First-principles data

Cu₂SiO₄ (space group I4̄2m, #121) | r2SCAN+rVV10 (remark: not the ground state) | net magnetic moment: 0.29 μB/atom
Sn₉Ge₃O₁₆ (space group C222, #21) | MACE-MPA-0 (machine-learned potential) | lowest optical phonon at the zone centre (negative if imaginary): 51.25 cm⁻¹